DFT results

BrHoO (P4/nmm, tetragonal), start: r²SCAN; GW (G₀W₀@r²SCAN) (remark: 4f levels left out); calculated band gap: 6.7 eV
Ni<sub>2</sub>O<sub>7</sub>V<sub>2</sub> (C2/c, monoclinic); HSE06; calculated band gap: 3.8 eV
Fe<sub>2</sub>Se<sub>3</sub> (Pmmn, orthorhombic); r2SCAN; calculated band gap: 0.6 eV
Al<sub>2</sub>GeMgO<sub>6</sub> (R-3, rhombohedral); r2SCAN; calculated band gap: 4.0 eV
Al<sub>6</sub>La<sub>6</sub>O<sub>35</sub>Re<sub>2</sub>Sr<sub>9</sub>Tc<sub>2</sub> (C2/m, monoclinic); r2SCAN; calculated band gap: 1.3 eV
Mg3BeO4 (Cmc21); HSE06; calculated band gap: 6.0 eV
HfO<sub>6</sub>Th<sub>2</sub> (P2<sub>1</sub>/c, monoclinic); HSE06; calculated band gap: 6.1 eV
V6CSb2Te2 (R-3m); PBEsol; calculated band gap: 0.0 eV
CuO<sub>5</sub>Y<sub>3</sub> (P2<sub>1</sub>/m, monoclinic); r²SCAN+rVV10; calculated band gap: 2.5 eV
Au<sub>2</sub>Ta (P4/nmm, tetragonal), no spin; r2SCAN; calculated band gap: 0.0 eV
In<sub>2</sub>Mg<sub>3</sub>O<sub>12</sub>Si<sub>3</sub> (Ia-3d, cubic); r2SCAN; calculated band gap: 4.3 eV
BiO<sub>4</sub>Ru (P2/c, monoclinic); HSE06; calculated band gap: 1.2 eV